DFT results

SrZn2Ge2 (I4/mmm); r2SCAN; density: 5.90 g/cm³; cohesive energy: 2.84 eV/atom; states at Fermi level: 0.306 per eV per atom